Simulation summary

| Formula | Space group | Theory | Remark | Mixing energy relative to Rb₂SrSe₂O₈ and Cs₂SrSe₂O₈ in the R-3m structure [meV per atom] |
|---|---|---|---|---|
| CsRbSrSe₂O₈ | R3m | MACE-MPA-0 (machine-learned potential) | doubtful: the cell and its end members may not have kept one structure | 3.185 |